DFT results

When an O₂Si≡Si• centre near the SiO2/Si(110) interface (1.4 Å into the amorphous SiO2 from interface 1, total charge 0, reaction: Si-H + NH3 → Si-NH2 + H2) is calculated with r2SCAN+rVV10 (remark: one path at one site in one model; an end point may not be fully relaxed; more than one step, with one saddle converged; the path dips below its start; not checked against measurements), the forward barrier is 0.84 eV.
When an As DB [one Al, one Ga, one In back-bonded] near the Al2O3/As-terminated In0.5Ga0.5As(001) interface (1.1 Å into the In0.5Ga0.5As from interface 1, the upper As-terminated (001) face of In0.5Ga0.5As against Al2O3, total charge 0, reaction: among the atoms of As-H + HF, a step that breaks As-H, Al-O and F-H and forms As-As, O-Al, O-Al, Al-O, Al-O and H-H) is calculated with HSE06 hybrid DFT (remark: one path at one site in one model; a more direct path may be much lower; an end point may not be fully relaxed; may include a change elsewhere in the stack; not checked against measurements), the forward barrier is 0.11 eV and the reverse barrier is 1.52 eV.
We ran r2SCAN+rVV10 on a C dangling bond on a top-layer C_Si antisite back-bonded to three C atoms near the polar-face SiO2/4H-SiC interface (model 4) (0.9 Å into the 4H-SiC from interface 1, the Si face, (0001), of 4H-SiC against SiO2, total charge 0, reaction: C-H + NH3 → C-NH2 + H2) (remark: one path at one site in one model; the bonds that change differ from those named; not checked against measurements) and found that its forward barrier is 3.79 eV, its reverse barrier is 2.90 eV and its reaction energy (final less initial state) is 0.89 eV.